[r2SCAN+rVV10] LaCu2Sb2O4S2 (I4/mmm): density of states at the Fermi level with spin-orbit coupling = 0.27 per eV per atom
[r2SCAN meta-GGA] DyMn6Sn6 (P6/mmm) (remark: 4f levels left out): density of states at the Fermi level with spin-orbit coupling = 0.53 per eV per atom